First-principles data

- Ce2Y (P6/mmm, no. 191): DFT (r2SCAN) ρ_calc 6.47 g/cc, atomization energy per atom 3.95 eV/atom, density of states at the Fermi energy 1.504 per eV per atom
- Y23AgAl8O48 (P1, no. 1): DFT (r2SCAN) ρ_calc 5.00 g/cc, energy relative to the most stable decomposition products 30 meV per atom, atomization energy per atom 6.89 eV/atom
- ordered Ba0.2Sr0.8O (R-3m, no. 166): DFT (r2SCAN) ρ_calc 5.30 g/cc, energy relative to the most stable decomposition products 30 meV per atom, atomization energy per atom 5.24 eV/atom
- Ba4CuNiTi2O12 (C2/m, no. 12): DFT (r2SCAN) ρ_calc 5.91 g/cc, energy relative to the most stable decomposition products 42 meV per atom, atomization energy per atom 5.57 eV/atom
- Zn3Te2Se (Cc, no. 9): r2SCAN+rVV10 ρ_calc 5.62 g/cc, energy relative to the most stable decomposition products 13 meV per atom, atomization energy per atom 2.75 eV/atom
- La3GeC (Pm-3m, no. 221): r2SCAN+rVV10 ρ_calc 6.20 g/cc, energy relative to the most stable decomposition products 115 meV per atom, atomization energy per atom 5.38 eV/atom, density of states at the Fermi energy 0.47 per eV per atom
- Mg12BeS13 (R3, no. 146): r2SCANh ρ_calc 2.10 g/cc, energy relative to the most stable decomposition products 46 meV per atom
- HfSb2 (hafnium diantimonide) (C2/m, no. 12): r2SCAN+rVV10 ρ_calc 9.62 g/cc, energy relative to the most stable decomposition products 137 meV per atom, atomization energy per atom 4.45 eV/atom, density of states at the Fermi energy 0.28 per eV per atom
- BaRu2Ga8 (Pbam): DFT (r2SCAN) ρ_calc 7.46 g/cc, atomization energy per atom 3.81 eV/atom, density of states at the Fermi energy 0.32 per eV per atom
- SrHgTe2 (Pnnm, no. 58): DFT (r2SCAN) ρ_calc 5.82 g/cc, energy relative to the most stable decomposition products 35 meV per atom, atomization energy per atom 2.78 eV/atom
- BaPtSb (P213, no. 198): DFT (r2SCAN) ρ_calc 8.37 g/cc, energy relative to the most stable decomposition products 30 meV per atom, atomization energy per atom 4.48 eV/atom, density of states at the Fermi energy 0.27 per eV per atom
- Yb4Ir7As6 (Im-3m): DFT (r2SCAN) ρ_calc 14.28 g/cc, energy relative to the most stable decomposition products -9 meV per atom, atomization energy per atom 5.25 eV/atom, density of states at the Fermi energy 1.25 per eV per atom
- FeNi5Ga2 (P4/mmm, no. 123): DFT (r2SCAN) ρ_calc 8.98 g/cc, energy relative to the most stable decomposition products 18 meV per atom, atomization energy per atom 4.46 eV/atom, density of states at the Fermi energy 0.49 per eV per atom
- Ba6HfO8 (Fm-3m, no. 225): DFT (r2SCAN) ρ_calc 6.02 g/cc, energy relative to the most stable decomposition products 67 meV per atom, atomization energy per atom 5.76 eV/atom
- Cr2C (dichromium carbide) (Pnnm, no. 58): DFT (r2SCAN) ρ_calc 6.06 g/cc, energy relative to the most stable decomposition products 13 meV per atom, atomization energy per atom 4.85 eV/atom, density of states at the Fermi energy 0.30 per eV per atom
- KBa7Hf8N16 (P4mm, no. 99): DFT (r2SCAN) ρ_calc 7.69 g/cc, energy relative to the most stable decomposition products 44 meV per atom, atomization energy per atom 5.95 eV/atom, density of states at the Fermi energy 0.30 per eV per atom